| Formula | Symmetry | Case | Theory | Remark | Result |
|---|---|---|---|---|---|
| tetragonal intermetallic AgCuIn4 | P4/mmm, #123 | - | HSE06 | - | compression modulus 54 GPa |
| Th3P4-type La3Te4 | - | neutral Te vacancy (V(Te)), 28-atom cell | HSE06 | - | mean density of states in a window of roughly ±0.4 eV centred on EF 0.586 states/eV per atom |
| orthorhombic NiGe(110) slab | - | 8.7 Å film | PBEsol | - | calculated bandgap energy 0.00 eV |
| ScPtAl | Pnma | neutral Al interstitial, 24-atom cell | r²SCAN | - | mean density of states in a window of roughly ±0.4 eV centred on EF 0.477 states/eV per atom |
| monoclinic Ge5Si7 | Pm, #6 | As replacing Ge (As(Ge)) (site 1 of 5), 1 in 10 | r²SCAN | - | cell parameter a 5.515 Å; unit-cell edge length b 3.927 Å; lattice parameter c 11.71 Å; ⟨d⟩ from the doped site to its 4 NNs 2.455 Å; change in average atomic volume -0.180 % |
| monoclinic potassium niobium oxide KNb3O8 | P2_1/m, #11 | Zr replacing Nb (Zr(Nb)) (4-fold site), 1 in 12 | r2SCAN+D3(BJ) | - | total spin moment ms of the cell 1 μB; largest atomic spin magnetic moment 0.184 μB |
| hexagonal zinc tungsten nitride ZnWN2 | P6_3mc, #186 | - | rSCAN | doubtful: it includes the strain energy of another functional's geometry | ΔHf -0.47 eV/atom |
| monoclinic Zn4Se2TeS | Pm, #6 | - | r²SCAN | - | volume per atom 23.3 A^3/atom |
| rhombohedral gold tin antimonide AuSnSb | R3, #146 | - | HSE06 | - | mean density of states in a window of roughly ±0.4 eV centred on EF 0.384 states/eV per atom |
| tetragonal La2Nb2O5S2 | I4/mmm, #139 | N replacing O (N(O)) (4-fold site), 20% N | WC | - | mean density of states in a window of roughly ±0.4 eV centred on EF 0.260 states/eV per atom |
| tetragonal intermetallic Sc3Zn2Ga(110) slab | P4/mmm, #123 | 4.7 Å film | HSE06 | - | calculated bandgap energy 0.00 eV |
| tetragonal yttrium palladium arsenide YPdAs | P4/nmm, #129 | - | PBEsol | - | mean density of states in a window of roughly ±0.4 eV centred on EF 0.170 states/eV per atom |
| orthorhombic SrScAgSeTe2 | Cmcm, #63 | - | r²SCAN | - | volume per atom 27.5 A^3/atom |
| Mg3In2SnO8 | Cm | neutral O vacancy (site 6 of 8), 28-atom cell | r2SCAN+rVV10 | - | calculated largest spacing between adjacent energy levels near the Fermi level 1.786 eV; calculated ε(lowest unoccupied) − ε(highest occupied) 1.786 eV |
| Pb4SeTe2S | Cmmm | - | HSE06 | - | calculated bandgap energy 0.52 eV |
| rhombohedral sodium gallium fluoride Na3GaF6 | R-3, #148 | neutral F interstitial (F(i)), 30-atom cell | r²SCAN | - | maximum host-atom displacement 0.997 Å |
| trigonal Pt5SSe4Te5 | P3m1, #156 | neutral Se vacancy (V(Se)) (site 2 of 4), 45-atom cell | MGGAC | - | mean density of states in a window of roughly ±0.4 eV centred on EF 0.278 states/eV per atom |
| Ag2Te3 | Immm | (010) surface, 8.7 Å film | MS-PBEl | - | mean density of states in a window of roughly ±0.2 eV centred on EF 0.291 states/eV per atom |
| tetragonal yttrium rhodium aluminum germanide Y2Rh4AlGe3 | P-4m2, #115 | - | M06-SX | - | mean density of states in a window of roughly ±0.4 eV centred on EF 0.393 states/eV per atom |
| tetragonal copper zirconium phosphide CuZrP2 | P4/nmm, #129 | Co replacing Cu (Co(Cu)), 1 in 8 | PBEsol | - | ΔE_sub -0.73 eV |
| monoclinic NbWS2Se2 | C2/m, #12 | - | rVV10 | without LO-TO splitting | maximum zone-center phonon frequency (no LO-TO splitting) 367 cm⁻¹ |
| wurtzite ZnTe | P63mc | Bi substituting for Zn, 1 in 18 | LDA | doubtful: the moment doesn't fit the electron count, so bands are partly filled on this k-mesh | total spin moment ms of the cell 0.665 μB; largest atomic spin magnetic moment 0.365 μB |
| orthorhombic rubidium barium tantalum oxide RbBa2TaO5 | Immm, #71 | - | PBEsol | - | Debye temperature from elastic constants 301.0 K |
| tetragonal nickel indium antimonide Ni6InSb | P4/mmm, #123 | neutral Ni vacancy (V(Ni)) (next to 8 Ni and 4 Sb), 32-atom cell | HISS | doubtful: the average over energy may be far from the value at the Fermi level itself, and can even change the other way | mean density of states in a window of roughly ±0.4 eV centred on EF 0.394 states/eV per atom |